## bond cleavage in Mo(NH)I* yielding MoNI* and H* on the Mo/N-terminated (001) facet of β-phase Mo2N
rev-vdW-DF2 results
remark: the program warned about an electronic state
TS N···H distance (bond cleavage): 1.47 angstrom
absolute value of the transition-state imaginary frequency, frozen slab: 1329 cm-1
Bader charge on the adsorbate in the transition state (net): -0.74 e
ZPE correction to the forward barrier: -0.15 eV

## surface reaction CH2NHC* → CH2NC* + H* on the Ni-terminated δ-Ni2Si(100) surface (axes b < a < c)
rev-vdW-DF2 results
TS N···H distance (bond cleavage): 1.48 angstrom
absolute value of the transition-state imaginary frequency, frozen slab: 1002 cm-1
Bader charge on the adsorbate in the transition state (net): -0.58 e
ZPE correction to the forward barrier: -0.22 eV

## Hf(NH2)* dissociation to Hf(NH)* + H* on the HfN(100) surface exposing both Hf and N
rev-vdW-DF2 results
remark: the program warned about an electronic state; the barrier may be too low, as DFT didn't follow the whole path
TS N···H distance (bond cleavage): 1.37 angstrom
absolute value of the transition-state imaginary frequency, frozen slab: 1357 cm-1
Bader charge on the adsorbate in the transition state (net): -0.13 e
ZPE correction to the forward barrier: -0.16 eV

## reaction Ti(CH3CH(CH3)O)2(NH3)* → Ti(CH3CH(CH3)OH)(CH3CH(CH3)O)(NH2)* on N/Ti-terminated TiN(100)
rev-vdW-DF2 results
TS N···H distance (bond cleavage): 1.36 angstrom
oxygen-hydrogen distance in the activated complex (bond being formed): 1.19 angstrom
absolute value of the transition-state imaginary frequency, frozen slab: 982 cm-1
Bader charge on the adsorbate in the transition state (net): -0.01 e
ZPE correction to the forward barrier: -0.10 eV

## the reaction CH2NH2* → CH2NH* + H* on Ru(10-11)
rev-vdW-DF2 results
TS N···H distance (bond cleavage): 1.38 angstrom
absolute value of the transition-state imaginary frequency, frozen slab: 1142 cm-1
Bader charge on the adsorbate in the transition state (net): -0.38 e
ZPE correction to the forward barrier: -0.20 eV

## CH3NH* dissociation to CH3N* + H* on the NiSi(111) surface exposing both Ni and Si
rev-vdW-DF2 results
TS N···H distance (bond cleavage): 1.47 angstrom
absolute value of the transition-state imaginary frequency, frozen slab: 1405 cm-1
Bader charge on the adsorbate in the transition state (net): -1.28 e
ZPE correction to the forward barrier: -0.16 eV

## decomposition of surface-bound N2H4 to surface-bound NH2NH and hydrogen adatom on Ir(111)
rev-vdW-DF2 results
TS N···H distance (bond cleavage): 1.47 angstrom
absolute value of the transition-state imaginary frequency, frozen slab: 1051 cm-1
Bader charge on the adsorbate in the transition state (net): 0.06 e
ZPE correction to the forward barrier: -0.20 eV

## elementary step NH3* → NH2* + H* on C6H6-covered Mo(110) with 1.7 preadsorbed C6H6 per nm², 1.75 nm² cell
rev-vdW-DF2 results
TS N···H distance (bond cleavage): 1.32 angstrom
absolute value of the transition-state imaginary frequency, frozen slab: 1274 cm-1
Bader charge on the adsorbate in the transition state (net): -0.35 e
ZPE correction to the forward barrier: -0.18 eV

## reaction NH* + O* → OH* + N* on Mo/Si-terminated tetragonal MoSi2(110)
rev-vdW-DF2 results
TS N···H distance (bond cleavage): 1.28 angstrom
hydrogen-oxygen distance in the activated complex (bond being formed): 1.31 angstrom
absolute value of the transition-state imaginary frequency, frozen slab: 1455 cm-1
Bader charge on the adsorbate in the transition state (net): -2.75 e
ZPE correction to the forward barrier: -0.11 eV

## reaction N(CH3)2* + N2H4* → HN(CH3)2* + NH2NH* on N-terminated ε-TaN(10-11)
rev-vdW-DF2 results
TS N···H distance (bond cleavage): 1.25 angstrom
nitrogen-hydrogen distance in the activated complex (bond being formed): 1.40 angstrom
absolute value of the transition-state imaginary frequency, frozen slab: 1087 cm-1
Bader charge on the adsorbate in the transition state (net): -0.52 e
ZPE correction to the forward barrier: -0.12 eV

## surface decomposition of CNH* to CN* + H* on the Si termination of CoSi2(111)
rev-vdW-DF2 results
TS N···H distance (bond cleavage): 1.30 angstrom
absolute value of the transition-state imaginary frequency, frozen slab: 1306 cm-1
Bader charge on the adsorbate in the transition state (net): -0.62 e
ZPE correction to the forward barrier: -0.15 eV

## reaction dmap* + NH3* → Hdmap* + NH2* on Ni(111), Hdmap: 1-dimethylamino-2-propanol, dmap: 1-dimethylamino-2-propoxide
rev-vdW-DF2 results
TS N···H distance (bond cleavage): 1.57 angstrom
oxygen-hydrogen distance in the activated complex (bond being formed): 1.06 angstrom
absolute value of the transition-state imaginary frequency, frozen slab: 163 cm-1
Bader charge on the adsorbate in the transition state (net): -0.41 e
ZPE correction to the forward barrier: -0.11 eV

## N(CH3)2(a) + NH3(a) → HN(CH3)2(a) + NH2(a) on a W(110) surface
rev-vdW-DF2 results
TS N···H distance (bond cleavage): 1.29 angstrom
nitrogen-hydrogen distance in the activated complex (bond being formed): 1.31 angstrom
absolute value of the transition-state imaginary frequency, frozen slab: 1190 cm-1
Bader charge on the adsorbate in the transition state (net): -0.49 e
ZPE correction to the forward barrier: -0.10 eV

## the reaction CH2NH* → CH2N* + H* on Al/Co-terminated CoAl(110)
rev-vdW-DF2 results
TS N···H distance (bond cleavage): 1.39 angstrom
absolute value of the transition-state imaginary frequency, frozen slab: 999 cm-1
Bader charge on the adsorbate in the transition state (net): -0.89 e
ZPE correction to the forward barrier: -0.12 eV

## decomposition of surface-bound CH3C(CH2)NH2 to surface-bound CH3C(CH2)NH and hydrogen adatom on Cu(111)
rev-vdW-DF2 results
TS N···H distance (bond cleavage): 1.67 angstrom
absolute value of the transition-state imaginary frequency, frozen slab: 890 cm-1
Bader charge on the adsorbate in the transition state (net): -0.29 e
ZPE correction to the forward barrier: -0.24 eV